Simulation summary

1. uncoated rutile-phase TiO₂(110), ordered monolayer of the alcohol C8H18O (R-OH → RO* + H*, R = octyl, H* on a surface anion), molecular coverage 3.49 nm⁻², 2 per periodic cell: optB88-vdW on rev-vdW-DF2 geometries (remark: not checked against measurements; sensitive to the slab's thickness; protons moved, so the layer isn't quite the equation's product) reaction energy per molecule relative to the uncoated surface and gas-phase molecules (negative = favorable) -2.15 eV
2. clean Rh(111), ordered monolayer of the thiol C11H24OS (R-SH → RS* + ½ H2, R = 11-hydroxyundecyl), molecular coverage 4.02 nm⁻², 1 per periodic cell: r2SCAN+rVV10 on rev-vdW-DF2 geometries (remark: not checked against measurements) reaction energy per molecule relative to the uncoated surface and gas-phase molecules (negative = favorable) -3.19 eV, work function of the bare surface 5.24 eV
3. clean Ag(111), ordered monolayer of the phosphonic acid C12H27O3P (R-PO(OH)2 → RPO3* + H2, R = dodecyl), molecular coverage 4.63 nm⁻², 1 per periodic cell: rev-vdW-DF2 (remark: not checked against measurements) reaction energy per molecule relative to the uncoated surface and gas-phase molecules (negative = favorable) -0.49 eV, reaction energy per unit area relative to the uncoated surface and gas-phase molecules (negative = favorable) -2.3 eV/nm², work function of the bare surface 4.77 eV
4. clean Au(111), ordered monolayer of the carboxylic acid C13H23F3O2 (R-COOH → RCOO* + ½ H2, R = 12,12,12-trifluorododecyl), molecular coverage 4.58 nm⁻², 1 per periodic cell: rev-vdW-DF2 (remark: not checked against measurements; without the herringbone reconstruction) reaction energy per molecule relative to the uncoated surface and gas-phase molecules (negative = favorable) -0.72 eV, reaction energy per unit area relative to the uncoated surface and gas-phase molecules (negative = favorable) -3.3 eV/nm², work function of the bare surface 5.44 eV
5. clean Ti(0001), ordered monolayer of the phosphonic acid C12H27O3P (R-PO(OH)2 → RPO3H* + ½ H2, R = dodecyl), molecular coverage 3.85 nm⁻², 2 per periodic cell: r2SCAN+rVV10 on rev-vdW-DF2 geometries (remark: not checked against measurements; r2SCAN+rVV10's magnetism here may be an artefact; a packing that reacted further is lower, so the layer may not last; without spin, though the layer may be magnetic) reaction energy per molecule relative to the uncoated surface and gas-phase molecules (negative = favorable) -5.05 eV
6. pristine m-ZrO₂(1̄11), ordered monolayer of the phosphonic acid C6H2F5O3P (R-PO(OH)2 → RPO3H* + H*, R = pentafluorophenyl, H* on a surface anion), molecular coverage 3.38 nm⁻², 3 per periodic cell: optB88-vdW on rev-vdW-DF2 geometries (remark: not checked against measurements; protons moved, so the layer isn't quite the equation's product) reaction energy per molecule relative to the uncoated surface and gas-phase molecules (negative = favorable) -3.71 eV
7. bare rutile SnO2(110), ordered monolayer of the amine C12H27N (R-NH2 → RNH2*, R = dodecyl), 4.66 molecules per nm², 2 per cell: r2SCAN+rVV10 on rev-vdW-DF2 geometries (remark: not checked against measurements; sensitive to the slab's thickness; not every molecule is bonded to the surface) reaction energy per molecule relative to the uncoated surface and gas-phase molecules (negative = favorable) -2.35 eV
8. clean W(110), ordered monolayer of the thiol C18H38S (R-SH → RS* + ½ H2, R = octadecyl), molecular coverage 4.72 nm⁻², 1 per periodic cell: BEEF-vdW on rev-vdW-DF2 geometries (remark: not checked against measurements) reaction energy per molecule relative to the uncoated surface and gas-phase molecules (negative = favorable) -3.26 eV, work function of the bare surface 5.07 eV
9. clean Ni(111), ordered monolayer of the phosphonic acid C12H11O3P (R-PO(OH)2 → RPO3H* + ½ H2, R = biphenyl-4-yl), molecular coverage 4.81 nm⁻², 2 per periodic cell: r2SCAN+rVV10 on rev-vdW-DF2 geometries (remark: not checked against measurements) reaction energy per molecule relative to the uncoated surface and gas-phase molecules (negative = favorable) -2.51 eV, work function of the bare surface 5.00 eV
10. pristine m-HfO₂(001), ordered monolayer of the carboxylic acid C7HF5O2 (R-COOH → RCOO* + H*, R = pentafluorophenyl, H* on a surface anion), molecular coverage 3.79 nm⁻², 2 per periodic cell: r2SCAN+rVV10 on rev-vdW-DF2 geometries (remark: not checked against measurements; the surface may rebuild to a lower form; includes a rearrangement of the surface) reaction energy per molecule relative to the uncoated surface and gas-phase molecules (negative = favorable) -3.23 eV
11. bare Co(0001), ordered monolayer of the phosphonic acid C6H6F9O3P (R-PO(OH)2 → RPO3H* + ½ H2, R = 1H,1H,2H,2H-perfluorohexyl), 3.17 molecules per nm², 1 per cell: optB88-vdW on rev-vdW-DF2 geometries (remark: not checked against measurements) reaction energy per molecule relative to the uncoated surface and gas-phase molecules (negative = favorable) -2.41 eV
12. hydroxylated α-Al₂O₃(11̄02) (terminal OH: 4.1 per nm², bridging OH: 4.1 per nm²), ordered monolayer of the aminosilane C10H17NSi (O-H* + R-SiMe2(NMe2) → O-SiMe2R* + HNMe2, R = phenyl), molecular coverage 2.05 nm⁻², 1 per periodic cell: rev-vdW-DF2 (remark: not checked against measurements) reaction energy per molecule relative to the uncoated surface and gas-phase molecules (negative = favorable) -1.24 eV, reaction energy per unit area relative to the uncoated surface and gas-phase molecules (negative = favorable) -2.5 eV/nm²
13. clean Pt(111), ordered monolayer of the alcohol C10H5F17O (R-OH → RO* + ½ H2, R = 1H,1H,2H,2H-perfluorodecyl), molecular coverage 3 nm⁻², 1 per periodic cell: BEEF-vdW on rev-vdW-DF2 geometries (remark: not checked against measurements) reaction energy per molecule relative to the uncoated surface and gas-phase molecules (negative = favorable) -0.02 eV, work function of the bare surface 5.92 eV
14. bare CoSi2(111), ending in a Si-Co-Si trilayer, ordered monolayer of the thiol C8H18S (R-SH → RS* + ½ H2, R = octyl), molecular coverage 5.47 nm⁻², 2 per periodic cell: r2SCAN+rVV10 on rev-vdW-DF2 geometries (remark: not checked against measurements) reaction energy per molecule relative to the uncoated surface and gas-phase molecules (negative = favorable) -1.46 eV, work function of the bare surface 5.34 eV
15. bare tetragonal SrTiO3(001), TiO2-ended, ordered monolayer of the carboxylic acid C11H5F17O2 (R-COOH → RCOO* + H*, R = 1H,1H,2H,2H-perfluorodecyl, H* on a surface anion), molecular coverage 1.65 nm⁻², 1 per periodic cell: optB88-vdW on rev-vdW-DF2 geometries (remark: not checked against measurements) reaction energy per molecule relative to the uncoated surface and gas-phase molecules (negative = favorable) -3.60 eV
16. bare wurtzite ZnO(10-10), ordered monolayer of the amine C6H7N (R-NH2 → RNH2*, R = phenyl), 2.39 molecules per nm², 2 per cell: rev-vdW-DF2 (remark: not checked against measurements) reaction energy per molecule relative to the uncoated surface and gas-phase molecules (negative = favorable) -1.68 eV, reaction energy per unit area relative to the uncoated surface and gas-phase molecules (negative = favorable) -4.0 eV/nm²
17. bare Al(111), ordered monolayer of the sulfonic acid C12H26O3S (R-SO3H → RSO3* + ½ H2, R = dodecyl), 4.15 molecules per nm², 2 per cell: r2SCAN+rVV10 on rev-vdW-DF2 geometries (remark: not checked against measurements; a thicker slab binds a little more weakly) reaction energy per molecule relative to the uncoated surface and gas-phase molecules (negative = favorable) -3.06 eV
18. bare MgO(100), ordered monolayer of the sulfonic acid C4H10O3S (R-SO3H → RSO3* + H*, R = butyl, H* on a surface anion), 3.79 molecules per nm², 1 per cell: r2SCAN+rVV10 on rev-vdW-DF2 geometries (remark: not checked against measurements) reaction energy per molecule relative to the uncoated surface and gas-phase molecules (negative = favorable) -2.22 eV
19. bare (001) face of tetragonal W₂N adopting the β-Mo₂N structure, ordered monolayer of the thiol C8H18S (R-SH → RS* + ½ H2, R = octyl), molecular coverage 3.64 nm⁻², 2 per periodic cell: BEEF-vdW on rev-vdW-DF2 geometries (remark: not checked against measurements; the uncoated surface has a lower, rebuilt form) reaction energy per molecule relative to the uncoated surface and gas-phase molecules (negative = favorable) -2.37 eV
20. bare Ta(110), ordered monolayer of the alkyne C6H10 (R-C≡CH → RCC* + ½ H2, R = butyl), 3.72 molecules per nm², 2 per cell: rev-vdW-DF2 (remark: not checked against measurements) reaction energy per molecule relative to the uncoated surface and gas-phase molecules (negative = favorable) -4.20 eV, reaction energy per unit area relative to the uncoated surface and gas-phase molecules (negative = favorable) -15.7 eV/nm², work function of the bare surface 4.99 eV
21. clean Cu(100), ordered monolayer of the carboxylic acid C12H22O2 (R-COOH → RCOO* + ½ H2, R = undec-10-enyl), molecular coverage 3.94 nm⁻², 1 per periodic cell: optB88-vdW on rev-vdW-DF2 geometries (remark: not checked against measurements) reaction energy per molecule relative to the uncoated surface and gas-phase molecules (negative = favorable) -2.20 eV